Within DFT (PBE), tetragonal TlSbTe₂ in P4/mmm, tetragonal is found to have a N(E) within ~0.2 eV of E_F of 0.572 states/eV per atom and an average Fermi velocity of 7.586 10⁵ m/s.
rhombohedral Ag₂CoO₂ in R-3m, rhombohedral was studied in DFT (PBE) (remark: doubtful), where its N(E) within ~0.2 eV of E_F equals 0.369 states/eV per atom and its spin polarization P close to the Fermi level equals -48.41 %.